First-principles data

At the PET-OMat-S (machine-learned potential) level, Co₅Al₂Cu (space group P3m1) shows an elastic stiffness c44 of 77.49 GPa, a Poisson's ratio νH in the Hill approximation of 0.282, an aggregate compressional wave velocity VP of 5.966 km/s, a transverse wave speed cT in a polycrystalline solid of 3.287 km/s and a Debye temperature ΘD from the average sound velocity of 479.6 K. According to DFT-PBE, ZrTiFeCo3 (space group P-3m1) has a net magnetic moment μ of 0.5 Bohr magnetons per atom.